* ZrTaSi₂PS in #11: DFT-r2SCAN volumetric mass density 6.68 g/cm3, energy above the convex hull of competing phases 261 meV per atom, energy of cohesion 5.65 eV/atom, DOS at the Fermi level 0.27 per eV per atom
* Mn₅Ga₂Ge (manganese gallium germanide) in #123: DFT-r2SCAN theoretical bandgap 0.0 eV
* Zn4In3Ga3As6Te4 in Pc: r2SCAN+rVV10 theoretical bandgap 0.8 eV
* Li₆Hg₃Al₄SiS₁₄ in #143: DFT-HSE06 theoretical direct gap Eg^dir 3.16 eV
* BaLaPt2Si6 in P4mm: DFT-r2SCAN ΔHf -0.8 eV/atom
* Ti₆GaC₅Sb in #156: DFT-PBEsol volumetric mass density 5.72 g/cm3, energy above the convex hull of competing phases 27 meV per atom, DOS at the Fermi level 0.24 per eV per atom
* monoclinic yttrium(III) oxide: a fit to the RPA's screening (on r2SCAN's bands) inverse screening length μ 1.43 Å⁻¹
* Ba₃Sc₂Te₂O₁₂ in #132: DFT-HSE06 theoretical direct gap Eg^dir 4.59 eV
* Nb2Mo3O14 in Pmn21: DFT-r2SCAN theoretical direct gap Eg^dir 2.65 eV
* Mg₉Zn₂O₁₀(OH)F in #11: DFT-HSE06 theoretical bandgap 5.2 eV
* Cs₅Y₆CuSe₁₂ (cesium yttrium copper selenide) in #150: r2SCAN+rVV10 bulk elastic modulus 30 GPa
* PbGe₂₄Si₁₁O₇₂ in #3: DFT-r2SCAN ΔHf -2.1 eV/atom
* HfTa₂ON₄ in #63: DFT-HSE06 volume per atom 13 Å3/atom
* intermetallic Fe₃Ni₂Al₅ in #166: DFT-r2SCAN volumetric mass density 5.87 g/cm3, energy above the convex hull of competing phases 53 meV per atom, energy of cohesion 4.51 eV/atom, DOS at the Fermi level 0.46 per eV per atom
* Sc₇Hg₂B₁₂ (scandium mercury boride) in #164: DFT-r2SCAN total magnetic moment per atom 0.0 μ_B/atom
* intermetallic Ru₅Rh₇ in #160: DFT-r2SCAN volumetric mass density 12.44 g/cm3, energy above the convex hull of competing phases 6 meV per atom, energy of cohesion 5.80 eV/atom, DOS at the Fermi level 1.02 per eV per atom